Zr3TiSe8 (space group Cm) was studied in r²SCAN (remark: doubtful: the cell and its end members may not have kept one structure), where its ZrSe2–TiSe2 mixing energy (P21/m endmembers as reference) equals 15.18 meV atom⁻¹.